According to r²SCAN-L, a (110) slab of tetragonal MoCo3Al2 (P4/mmm, tetragonal) (t_film = 7.7 Å) (remark: doubtful: it includes the strain energy of another functional's geometry) has a surface energy of 2.52 J/m².
At the HSE12s level, a (001) slab of monoclinic Au5Zn2Al2 (C2/m, monoclinic) (t_film = 5.2 Å) (remark: doubtful: it includes the strain energy of another functional's geometry) shows a surface energy of 0.62 J/m².
According to MACE-MPA-0 (machine-learned potential), a (100) slab of tetragonal Ba6CaMg (I4/mmm, tetragonal) (t_film = 9.5 Å) has a surface energy of 0.27 J/m².
At the PET-OMat-S (machine-learned potential) level, a (11-20) slab of trigonal TaCrGaC (P-3m1, trigonal) (t_film = 7.5 Å) shows a surface energy of 2.32 J/m².
According to PBEsol, a (010) slab of monoclinic Zr4BTe4 (C2/m, monoclinic) (t_film = 5.6 Å) has a surface energy of 1.15 J/m².
According to r²SCAN+rVV10, a (100) slab of monoclinic NiNbO4 (C2/m, monoclinic) (t_film = 11.4 Å) has a surface energy of 1.52 J/m².
At the BLYP level, a (100) slab of tetragonal SrMg2Ag4 (I4/mmm, tetragonal) (t_film = 10.7 Å) (remark: doubtful: it includes the strain energy of another functional's geometry) shows a surface energy of 0.56 J/m².
According to rev-vdW-DF2, a (100) slab of monoclinic Pd2SeS3 (P2_1, monoclinic) (t_film = 5.8 Å) has a surface energy of 0.55 J/m².
According to HSE06, a (010) slab of monoclinic Sr2ZnNAs (P2_1/m, monoclinic) (t_film = 4.0 Å) has a surface energy of 0.82 J/m².
At the MACE-MPA-0 (machine-learned potential) level, a (0001) slab of trigonal Ni2InGa2 (P-3m1, trigonal) (t_film = 9.7 Å) shows a surface energy of 1.25 J/m².
According to MACE-MPA-0 (machine-learned potential), a (010) slab of monoclinic Mn2SbVO6 (P2_1/c, monoclinic) (t_film = 5.4 Å) (remark: not the ground state) has a surface energy of 0.65 J/m².
According to PBEsol, the (100) surface of LaAuInGa2 (Imm2) (8.7 Å film) has a surface energy of 1.03 J/m².